DFT results

monoclinic SnSi₂N₄ in Pm, No. 6, Si-site Sb (site 3 of 4), 1 in every 8 substituted by DFT (r2SCAN) → a 7.849 Å, lattice constant b 3.081 Å, c 7.949 Å, mean dopant–neighbour distance over the 4 closest atoms 2.029 Å, volumetric strain based on volume per atom 1.689 %
rhombohedral zirconium titanium vanadium nitride (ZrTi₂V₂N₅) in R-3m, No. 166 by DFT (r2SCAN) → a 3.009 Å, c 36.83 Å
hexagonal Hf₆Sb₂As in P-62m, No. 189 by DFT (r2SCAN) → a 7.513 Å, c 3.839 Å, calculated density 12.29 g cm⁻³, average nearest-neighbor distance ⟨d_NN⟩ 2.810 Å, minimum distance between any two atoms 2.669 Å
triclinic Mg₃Zn₃S₂Te₄ in P1, No. 1, Mg-site Cu (next to 2 S and 2 Te), 1 in every 9 substituted by hybrid DFT (HSE06) → a 4.262 Å, lattice constant b 8.480 Å, c 9.550 Å, mean dopant–neighbour distance over the 4 closest atoms 2.510 Å, volumetric strain based on volume per atom -1.291 %
ZrCo4Cu in F-43m, Pd substituting for Cu, 1 in 4 by DFT (r2SCAN) → a 6.753 Å, mean dopant–neighbour distance over the 16 closest atoms 2.840 Å, volumetric strain based on volume per atom 0.787 %
TaPt in P4/nmm by DFT (r2SCAN) → a 3.344 Å, c 5.976 Å, calculated density 18.69 g cm⁻³, average nearest-neighbor distance ⟨d_NN⟩ 2.691 Å, minimum distance between any two atoms 2.691 Å
ZrSnS₂Te₂, S-site Sb (next to 2 Sn and 1 Zr) in a sheet, 1 in every 12 substituted by DFT (r2SCAN) → a 3.806 Å, lattice constant b 6.991 Å, thickness excluding van der Waals radii 3.853 Å, mean dopant–neighbour distance over the 3 closest atoms 2.904 Å, ΔA_atom/A_atom 1.225 %
orthorhombic zirconium cobalt germanide (ZrCo₆Ge₆) in Immm, No. 71, Ge-site As (site 3 of 3), 1 in every 12 substituted by DFT (r2SCAN) → a 5.040 Å, lattice constant b 7.654 Å, c 8.707 Å, mean dopant–neighbour distance over the 6 closest atoms 2.393 Å, volumetric strain based on volume per atom 0.106 %
tetragonal intermetallic CoPtNi₂Al₄ in P4mm, No. 99, Co-site Ir, 1 in every 4 substituted by DFT-PBEsol → a 2.858 Å, c 12.15 Å, mean dopant–neighbour distance over the 8 closest atoms 2.538 Å, volumetric strain based on volume per atom 1.151 %
hexagonal intermetallic CrRh₂ in P6₃/mmc, No. 194 by DFT (r2SCAN) → a 2.655 Å, c 12.79 Å, calculated density 10.96 g cm⁻³, average nearest-neighbor distance ⟨d_NN⟩ 2.518 Å, minimum distance between any two atoms 2.518 Å
monoclinic arsenic tritelluride, As-site Zn (6-fold site), 1 in every 12 substituted by r²SCAN+rVV10 → a 14.66 Å, lattice constant b 3.996 Å, c 9.941 Å, mean dopant–neighbour distance over the 6 closest atoms 2.880 Å, volumetric strain based on volume per atom -1.313 %
alpha-PbO2-type stannic oxide in Pbcn, No. 60, O-site As, 1 in every 16 substituted by DFT (r2SCAN) → a 4.739 Å, lattice constant b 6.047 Å, c 5.418 Å, mean dopant–neighbour distance over the 3 closest atoms 2.286 Å, volumetric strain based on volume per atom 8.859 %
RbSnBi in P63mc, Pb substituting for Sn, 1 in 8 by DFT (r2SCAN) → a 4.595 Å, c 13.59 Å, mean dopant–neighbour distance over the 3 closest atoms 3.072 Å, volumetric strain based on volume per atom 0.414 %
orthorhombic intermetallic Sr₂MgBi₂ in Cmc2₁, No. 36 by DFT (r2SCAN) → a 4.870 Å, lattice constant b 18.20 Å, c 8.106 Å, calculated density 5.707 g cm⁻³, average nearest-neighbor distance ⟨d_NN⟩ 3.116 Å, average distance between Bi and its 2 nearest neighbours 2.986 Å
ZrTiSe4 in P2/m, Sb substituting for Ti, 1 in 4 by r²SCAN+D3(BJ) → a 6.056 Å, lattice constant b 3.726 Å, c 6.455 Å, mean dopant–neighbour distance over the 6 closest atoms 2.749 Å, volumetric strain based on volume per atom 2.452 %
fluorite-type purple gold, Au-site Mg, 1 in every 8 substituted by DFT (r2SCAN) → a 6.050 Å, mean dopant–neighbour distance over the 8 closest atoms 2.751 Å, volumetric strain based on volume per atom 2.251 %